Calculated properties

Formula, Symmetry, System, Theory, Remark, Result
V2RuNi3, "P4/mmm, No. 123", -, LDA+SOC, -, DOS near EF (about ±0.2 eV) 1.260 states/eV per atom
Mo2TiS6, "P-31m, No. 162", -, rev-vdW-DF2, -, E_f -0.99 eV/atom
V2MoO6, P-31m, +3.6% biaxial strain in the (0001) plane, HSE06, -, highest spin moment of any atom 1.708 μ_B
Rh2In2Sn, "P-3m1, No. 164", -, rev-vdW-DF2, -, DOS near EF (about ±0.2 eV) 0.461 states/eV per atom
TiMoReS6, "P3m1, No. 156", pressurized to 2 GPa, rVV10, -, V/N 17.9 Å^3/atom
TaMoNiAl, F-43m, -, PET-OMat-S (machine-learned potential), -, bulk modulus B 184 GPa
Cu2CdSnTe4, "Aem2, No. 39", -, r²SCAN+SOC, -, V/N 30.5 Å^3/atom
Sc3PBi2, "P-3m1, No. 164", -, vdW-DF, doubtful: it includes the strain energy of another functional's geometry, E_f -0.92 eV/atom